First-principles data

[r²SCAN+rVV10] NaGaSeS (Fmmm): magnetization M = 0.00 μB/atom
[r2SCAN] SnNb2S4 (R-3m): magnetization M = 0.00 μB/atom
[r²SCAN+D4] intermetallic Zr2RhIrBi2 (P-4m2): magnetization M = 0.00 μB/atom
[r2SCAN] Cd3(SeO3)2(SeO4) (P21): magnetization M = 0.00 μB/atom
[r2SCAN] Na3Sc(BO3)2 (P-3m1): magnetization M = 0.00 μB/atom
[PBEsol] Ti3As (Pm-3n): magnetization M = 0.00 μB/atom
[r²SCAN+rVV10] RbCu4Se3 (rubidium copper selenide) (P4/mmm): magnetization M = 0.00 μB/atom
[r²SCAN+rVV10] zircon-type ScVO4 (I41/amd): magnetization M = 0.00 μB/atom
[r2SCAN] CoSb (cobalt antimonide) (P6/mmm): magnetization M = 0.00 μB/atom
[r2SCAN] Zr4TlC3 (R-3m): magnetization M = 0.00 μB/atom
[r²SCAN+rVV10] intermetallic BaTl4Pb4 (I4/mmm): magnetization M = 0.00 μB/atom
[rev-vdW-DF2] LiYCSe (C2/m): magnetization M = 0.00 μB/atom
[r2SCAN] Pt4Cu4Zn (I4/mmm): magnetization M = 0.00 μB/atom
[r2SCAN] Mg5InSi (magnesium indium silicide) (P4/mmm): magnetization M = 0.00 μB/atom
[r2SCAN] intermetallic NdScNi4 (F-43m) (remark: 4f moments left out): magnetization M = 0.00 μB/atom
[r²SCAN+rVV10] KI2O5F (Pc): magnetization M = 0.00 μB/atom
[r2SCAN] intermetallic LiZn3 (P63/mmc): magnetization M = 0.00 μB/atom
[r2SCAN] Li3Cu2P2 (R-3m): magnetization M = 0.00 μB/atom
[r²SCAN+rVV10] PbScBr4F (C2/m): magnetization M = 0.00 μB/atom
[r²SCAN+rVV10] ScCuSi (scandium copper silicide) (Pnma): magnetization M = 0.00 μB/atom
[r2SCAN] YbAlSi (ytterbium aluminum silicide) (I41md): magnetization M = 0.00 μB/atom
[r2SCAN] CuPN2 (R-3m): magnetization M = 0.00 μB/atom
[r²SCAN+rVV10] Cs2AgAlI6 (cesium silver aluminum iodide) (Fm-3m): magnetization M = 0.00 μB/atom
[r2SCAN] K2Sr2PbO5 (potassium strontium lead oxide) (C2/m): magnetization M = 0.00 μB/atom
[r²SCAN+rVV10] MgAlSbTe (Pmn21): magnetization M = 0.00 μB/atom
[r2SCAN] intermetallic NiPtZn2 (Pmmm): magnetization M = 0.00 μB/atom
[r2SCAN] Ba2IrSiC6 (P-6m2): magnetization M = 0.00 μB/atom
[r2SCAN] TaNbH6As4O18 (P1): magnetization M = 0.00 μB/atom
[r2SCAN] YNi2Be2C (yttrium nickel beryllium carbide) (I4/mmm): magnetization M = 0.00 μB/atom
[rev-vdW-DF2] Na3CuGeS4 (C2): magnetization M = 0.00 μB/atom
[r2SCAN] Mo2GaAlB4 (P-6m2): magnetization M = 0.00 μB/atom
[PBEsol] InSiHSe4 (P2): magnetization M = 0.00 μB/atom